First-principles data

harmonic transition-state theory on RPBE//rev-vdW-DF2 gives the reaction Ru(OH)* → RuO* + H* on Ru(0001) a log10 of the rate constant of the forward reaction in s⁻¹ at 200 °C of -2.9, a log10 of the rate constant of the forward reaction in s⁻¹ at 300 °C of -0.3, a log10 of the rate constant of the forward reaction in s⁻¹ at 400 °C of 1.5 and a lg(k_rev/s⁻¹) at 300 °C, site-normalised, unit coverages of 0.8.